Computed values

SevenNet-0 (machine-learned potential) gives GaAlCu$_2$Se$_4$ [P$\bar{3}$m1] a shear modulus (Hill average) of 17.59 GPa, a Young's modulus (Hill average) of 48.26 GPa, an elastic constant C11 of 75.10 GPa, an elastic constant C12 of 37.05 GPa, an elastic constant C13 of 46.39 GPa and an elastic constant C33 of 221.6 GPa. PET-OMat-S (machine-learned potential) gives GaIn$_2$NAs$_2$ [Cm] a shear modulus (Hill average) of 33.49 GPa, a Young's modulus (Hill average) of 86.29 GPa, a Poisson's ratio (Hill average) of 0.288, a Vickers hardness (empirical estimate) of 5.057 GPa, a longitudinal speed of sound in a polycrystal of 4.436 km/s and a transverse speed of sound in a polycrystal of 2.420 km/s. PET-OMat-S (machine-learned potential) predicts that Ga$_2$ScN$_3$ [P3m1] has a shear modulus (Hill average) of 68.65 GPa, a Young's modulus (Hill average) of 178.5 GPa, an elastic constant C11 of 270.0 GPa, an elastic constant C12 of 92.39 GPa, an elastic constant C13 of 77.82 GPa and an elastic constant C33 of 304.0 GPa. EAM (force field) predicts that Ni$_2$PdAu [I$\bar{4}$m2] has a shear modulus (Hill average) of 36.05 GPa, a Young's modulus (Hill average) of 99.77 GPa, an elastic constant C11 of 163.1 GPa, an elastic constant C12 of 138.2 GPa, an elastic constant C13 of 128.0 GPa and an elastic constant C33 of 175.7 GPa. PET-MAD-S 1.6 (machine-learned potential) gives Nb$_3$TaN$_4$ [P$\bar{6}$m2] a shear modulus (Hill average) of 182.8 GPa, a Young's modulus (Hill average) of 439.5 GPa, an elastic constant C11 of 487.7 GPa, an elastic constant C12 of 174.2 GPa, an elastic constant C13 of 74.37 GPa and an elastic constant C33 of 591.2 GPa. PET-OMat-S (machine-learned potential) predicts that NbZrBSi [R3m] has a shear modulus (Hill average) of 73.67 GPa, a Young's modulus (Hill average) of 190.7 GPa, an elastic constant C11 of 245.0 GPa, an elastic constant C12 of 95.97 GPa, an elastic constant C13 of 119.7 GPa and an elastic constant C33 of 229.5 GPa. GFN1-xTB (tight binding) gives ScIn$_5$N$_6$ [P31m] a shear modulus (Hill average) of 27.15 GPa, a Young's modulus (Hill average) of 73.19 GPa, an elastic constant C11 of 133.1 GPa, an elastic constant C12 of 69.55 GPa, an elastic constant C13 of 48.30 GPa and an elastic constant C33 of 125.3 GPa. SevenNet-l3i5 (machine-learned potential) predicts that Sn$_2$AuPdAg$_4$ [Pm] has a shear modulus (Hill average) of 12.47 GPa, a Young's modulus (Hill average) of 35.83 GPa, a Poisson's ratio (Hill average) of 0.436, a longitudinal speed of sound in a polycrystal of 3.205 km/s, a transverse speed of sound in a polycrystal of 1.080 km/s and an elastic Debye temperature of 137.4 K. DFT-PBEsol predicts that hexagonal GaYO$_3$ [P6$_3$cm] has a shear modulus (Hill average) of 76.46 GPa, a Young's modulus (Hill average) of 199.3 GPa, an elastic constant C11 of 232.9 GPa, an elastic constant C12 of 109.0 GPa, an elastic constant C13 of 139.5 GPa and an elastic constant C33 of 305.9 GPa. DFT-PBEsol gives Ge$_5$Si [P$\bar{3}$m1] a shear modulus (Hill average) of 52.43 GPa, a Young's modulus (Hill average) of 126.9 GPa, an elastic constant C11 of 150.4 GPa, an elastic constant C12 of 39.18 GPa and an elastic constant C13 of 29.49 GPa. PET-OMat-S (machine-learned potential) predicts that Hf6MoGa2 [P-62m] has a shear modulus (Hill average) of 28.41 GPa, a Young's modulus (Hill average) of 78.54 GPa, an elastic constant C11 of 149.0 GPa, an elastic constant C12 of 83.69 GPa, an elastic constant C13 of 107.2 GPa and an elastic constant C33 of 112.2 GPa. SevenNet-l3i5 (machine-learned potential) gives NbTaCrC$_3$ [I4mm] a shear modulus (Hill average) of 151.2 GPa, a Young's modulus (Hill average) of 389.5 GPa, an elastic constant C11 of 542.1 GPa, an elastic constant C12 of 313.9 GPa, an elastic constant C13 of 120.7 GPa and an elastic constant C33 of 579.8 GPa.